Computed values

formula	system	method	remark	transition level above valence band of 4H-SiC (+1/0) [eV]	transition level below conduction band of 4H-SiC (+1/0) [eV]	transition level above valence band of amorphous SiO2 (+1/0) [eV]	transition level below conduction band of amorphous SiO2 (+1/0) [eV]
Si on C's site near the interface of nitrided SiO2 on the polar faces of 4H-SiC	3.1 Å into the 4H-SiC from interface 2, the C face, (000-1), of 4H-SiC against nitrided SiO2, at a site bonded to 4 Si	HSE06	one site in one model; not converged with the cell's size; this method missed its lab check	0.40	2.73	2.71	4.77